LaSc2Au4Zn (R-3m) by r2SCAN → magnitude of e²qQ/h at the Sc site 26.3 MHz, highest Sc NQR frequency 5.64 MHz, main component V_zz of the EFG tensor at Zn -1.39 ×10²¹ V/m², asymmetry parameter η of the Zn EFG tensor 0.00, magnitude of e²qQ/h at the Zn site 4.10 MHz, highest Zn NQR frequency 1.23 MHz
CoRuZnGe (F-43m) by r2SCAN → unscreened Drude plasma energy 4.92 eV, lowest plasmon energy 20.47 eV, −ε′/ε″ (633 nm) 0.19, opaque-surface solar absorptance α_sol 42 %, visible transmittance T_vis at a film thickness of 10 nm 29 %, mean ε2 over 800–2500 nm (interband only, no Drude term) 29
Mn2RuAl (F-43m) by r2SCAN → absorptive part of the interband relative permittivity at 0.5 eV 27, absorptive part of the interband relative permittivity at 0.75 eV 25, absorptive part of the interband relative permittivity at 1 eV 22, absorptive part of the interband relative permittivity at 1.25 eV 20, absorptive part of the interband relative permittivity at 1.5 eV 23, absorptive part of the interband relative permittivity at 2 eV 25
Cr5Ga (Cmmm) by HSE06 → theoretical energy band gap 0.00 eV